LDA gives rock-salt MgO with 4 Be for Mg in 16 formula units (one quasi-random cell, (111) film clamped to the lattice of VN, space group P1, pseudocubic axes a ≤ b ≤ c) (remark: not checked against measurements; for one orientation of the dopants; the film keeps a shear from its dopants' order) a lattice parameter a of 4.057 Å, a unit cell parameter b of 4.070 Å and a c-axis length of 4.144 Å. RPBE//r²SCAN+rVV10 gives the ligand transfer F* + TiCl4 → Cl* + TiFCl3, which hands Cl to the added Al atom (originally bonded to 5 F; already with 2 Cl in place of as many F) on α-AlF3(01-12) with one added AlF3 unit (1.92 nm² cell) (remark: not checked against measurements) an adsorption energy of the reactant in the initial state, negative when bound of 0.03 eV. r2SCAN predicts that the Te vacancy neighboring H in an interstitial position in sphalerite-type CdTe (charge +1, C2v symmetry, atom: the defect's H, with 2 Cd as neighbours) has a Cd-H-Cd angle of 143 °. DD-PBE0 on HSE06 geometries gives substitutional Au neighboring substitutional Ge in c-Si (charge +1, spin 1, about Cs symmetry, nucleus: Au with 3 Si at 2.43 Å and 1 Ge at 2.57 Å, part of the defect and with the most spin) (remark: transition-metal guests' couplings missed their lab check; the ground state is unsure; the orbital term is left out, and may be large) an isotropic part of the ¹⁹⁷Au hyperfine tensor of -29.9 MHz and a b(¹⁹⁷Au) (A_∥ = A_iso + 2b) of -9.05 MHz. B3LYP-D4/C-PCM gives the second transition state in the aqueous cleavage of the Si-O bond of Si(OSiH3)2(O⁻)-OSiH3 (a cluster model of SiO2 in an alkali) by water (helped by H3PO4) (3 further explicit waters, etchant at 1 mol/L, associative path; at this point: H transfer) a distance between the central Si and the leaving O of 1.784 Å and a modulus of the imaginary frequency ω_i of 647 cm^-1. r2SCAN gives a Ga atom (bonded to 4 O; 3.14 Å from the defect) at an O vacancy with one H 2.8 Å away (charge -1; as H on metal; the missing O was bonded to 2 In, 1 Ga and 1 Zn; the metals nearest to the vacant site are In at 1.5 Å, In at 2.1 Å, Zn at 2.2 Å, Ga at 2.2 Å and Ga at 3.4 Å) in amorphous In-Ga-Zn-O (In:Ga:Zn = 3:1:2) (remark: such values missed their lab check; a learned potential made the glass; metals trap two of the electrons, and in HSE06 such forms are almost never as stable as charge +1) a C_Q(⁷¹Ga) of -15.2 MHz and an EFG tensor asymmetry of 0.43. HSE06 on r²SCAN geometries predicts that Au on B's site at the B core of the 90° Shockley partial in BAs (F-43m) (Burgers vector 1/6⟨112⟩, line along ⟨110⟩, glide plane (111), core structure: glide set, with the double-period reconstruction, one defect per 13.5 Å of line) (remark: the same calculation in r2SCAN missed its lab check in Si) has a binding energy to the dislocation (positive = attractive) at a Fermi level 0.13 eV above the VBM of 2.70 eV and a binding energy to the dislocation (positive = attractive) at a Fermi level 0.98 eV above the VBM of 2.04 eV. r2SCAN gives O in an interstitial position neighboring the Al vacancy in Al3Pd2 (P-3m1) (Al vacancy at Wyckoff 1a) (remark: only metastable, as the same atoms are lower as a pair) a relaxation volume in a 180-site supercell of 2.8 Å^3, a separation between the defect atom and its nearest Al neighbour of 1.82 Å, an O defect to vacant-site-center distance of 2.47 Å and a Bader net charge of the oxygen atom forming the defect of -1.72 e.